Simulation summary

With DFT-LDA, we obtain for Ga<sub>6</sub>P<sub>5</sub>Sb [Cm] (remark: doubtful) a mean electron effective mass of 0.24 electron masses.
With HSE06 hybrid DFT, we obtain for Li<sub>3</sub>PS<sub>2</sub>O<sub>2</sub> [Fmm2] a mean electron effective mass of 0.62 electron masses.
Calculations on TaSe<sub>2</sub>H [R3m] with LAK yield a mean electron effective mass of 0.57 electron masses.
With GGA-PBEsol, we obtain for Tl<sub>2</sub>MnGeCl<sub>6</sub> [R-3] (remark: not the ground state; doubtful) a mean electron effective mass of 0.91 electron masses.
Calculations on Cs<sub>2</sub>Na<sub>4</sub>CuAgO<sub>4</sub> [Cmmm] with GGA-PBEsol (remark: doubtful: it relaxed to a cell whose proportions differ from the given one's by over 8%) yield a mean electron effective mass of 0.53 electron masses.
Calculations on SrSn<sub>2</sub>O<sub>3</sub> [Cmcm] with GGA-PBEsol yield a mean electron effective mass of 0.13 electron masses.
Calculations on an isolated sheet of SrI<sub>2</sub> [R-3m] (N = 3 layers) with DFT-LDA yield a mean electron effective mass of 0.53 electron masses.
Calculations on LiCu<sub>2</sub>TaSe<sub>2</sub>S<sub>2</sub> [P2] with DFT-LDA (remark: doubtful) yield a mean electron effective mass of 0.94 electron masses.
With r2SCAN meta-GGA, we obtain for MnSn<sub>4</sub>Te<sub>4</sub>Se [I4] (remark: doubtful: the gap is so narrow that the bands may be inverted) a mean electron effective mass of 0.22 electron masses.
With WC, we obtain for Ge<sub>2</sub>SnSiO<sub>8</sub> [Imm2] a mean electron effective mass of 0.23 electron masses.
With r²SCAN+rVV10, we obtain for Sn<sub>2</sub>TeSe<sub>6</sub> [C2/m] a mean electron effective mass of 0.35 electron masses.
Calculations on Ba<sub>7</sub>Sb<sub>4</sub>O [C2/m] with r2SCAN meta-GGA yield a mean electron effective mass of 0.96 electron masses.
Calculations on an isolated sheet of HfZrS<sub>2</sub>Se<sub>2</sub> [C2/m] (1-layer) with rVV10 yield a mean electron effective mass of 0.50 electron masses.
With PBEsol+D3, we obtain for Al2Ga4Te3S3 [Cm] a mean electron effective mass of 0.28 electron masses.
Calculations on anti-K2NiF4-type Ca<sub>4</sub>Bi<sub>2</sub>O with EV93 yield a mean electron effective mass of 0.22 electron masses.
With HSE12s, we obtain for CaZrO<sub>3</sub> [R-3] a mean electron effective mass of 1.95 electron masses.